Simulation summary

| crystal | case | functional | remark | result |
|---|---|---|---|---|
| low quartz (SiO2) | Si_i, net spin 0 μB at charge +2 and 1 μB at charge +1, in a metastable form at charge +2 | DD-r2SCAN | such values missed their lab check | energy released on relaxing charge state +2 from the equilibrium geometry of charge state +1 to its own 2.64 eV; energy released on relaxing charge state +1 from the equilibrium geometry of charge state +2 to its own 2.68 eV |
| AlN | Zn_i, charge +2, no free-carrier scattering, 1e20 defects/cm³ | PBEsol (partly with r2SCAN force constants) + T-matrix and Boltzmann transport | the same calculation in r2SCAN missed its lab check on dopants that give free carriers; the defect's scattering is probably a little low | average inverse relaxation time for phonon-defect scattering at 2 THz 3.3 ns⁻¹; average inverse relaxation time for phonon-defect scattering at 3 THz 170 ns⁻¹; average inverse relaxation time for phonon-defect scattering at 4 THz 130 ns⁻¹; average inverse relaxation time for phonon-defect scattering at 6 THz 95 ns⁻¹; average inverse relaxation time for phonon-defect scattering at 8 THz 150 ns⁻¹; average inverse relaxation time for phonon-defect scattering at 12 THz 170 ns⁻¹ |
| Si(CH3)3(OH)* → Si(CH3)2(OH)* + CH3* on Ru(0001) | - | r2SCAN+rVV10//rev-vdW-DF2 | not checked against measurements | Δ_rE for separately adsorbed species -1.04 eV |
| e + AsBr → As+ + Br- + e (ion-pair production, gas phase) | - | ωB97M-V//ωB97X-D3(BJ) | not checked against measurements; an atom's spin-orbit lowering may be too small | E_th (thermochemical, 0 K) 8.95 eV |
| loss of one H atom from adsorbed CH3CH(CH3)CH3 to the N/Ti-terminated TiN(100) surface, leaving CH3C(CH3)CH3* and H* | - | rev-vdW-DF2 | - | length of the breaking C-H bond in the transition state 1.61 Å; ν‡ (magnitude of the imaginary frequency, fixed slab) 362 cm-1; net adsorbate charge at the transition state from Bader analysis -0.16 e; ΔZPE‡ (forward) -0.14 eV |
| Ge diffusion along the Σ9 (221)[1-10] symmetric tilt grain boundary in fcc Au | - | DFT (PBEsol) | the same calculation in r2SCAN missed its lab check; may depend on the cell's width | activation energy in the easiest direction minus the bulk value -0.33 eV; activation energy of the triple product sδD_gb minus that of bulk diffusion (easiest direction) -0.72 eV |
| Si dangling bond back-bonded to two Si and one O near the Al2O3/Si(001) interface | 0.6 Å into the Si from interface 1, the upper (001) face of Si against Al2O3, total charge 0, reaction: Si• + HF → Si-F + H | RPBE | one path at one site in one model; a route with other bond changes is lower; the released atom ends up bonded, not free; not checked against measurements | E_TS − E(DB⁰) − E(HF, gas) 1.29 eV |
| a-In–Ga–Zn–O with cation ratio In:Ga:Zn = 1:2:1 | Zn atom (bonded to 3 O; to 4 O without the defect; 2.06 Å from the defect) at an O vacancy holding two H (charge +2; as one H on metal and a hydroxyl; the missing O was bonded to 1 Ga and 3 Zn; nearest metals Zn at 1.8 Å, Zn at 1.9 Å, Zn at 2.1 Å, Ga at 2.4 Å and In at 3.4 Å) | LAK on r2SCAN geometries | such values missed their lab check; a learned potential made the glass; the sign means little, as η is near 1 | nuclear quadrupole coupling constant C_Q of ⁶⁷Zn 40.6 MHz |